First-principles data

| formula | case | method | remark | infrared intensity per cell for polarization perpendicular to the surface [km/mol] |
|---|---|---|---|---|
| low-cristobalite SiO₂(101) (single-silanol coverage: 4.9 nm⁻²) | band of the wag of NH2 bonded to Hf (one mode per cell) at the reacting site after the step O-HfBr3* + NH3 → O-HfBr2(NH2)* + HBr (earlier: HfBr4 binds at O-H and loses Br as HBr), supercell cross-section 1.6 nm² | rev-vdW-DF2 | not checked against measurements; the product may have lower forms; less sure, as it couples to atoms that were held | 27 |